First-principles data

Within GGA-PBEsol, C diffusion along the Σ27 (115)[1-10] symmetric tilt grain boundary in fcc Cu (remark: the same calculation in r2SCAN missed its lab check) is found to have an energy of the substitutional C above the most stable state of C there of 0.87 eV and an energy of the interstitial C above the most stable state of C there of 0.00 eV.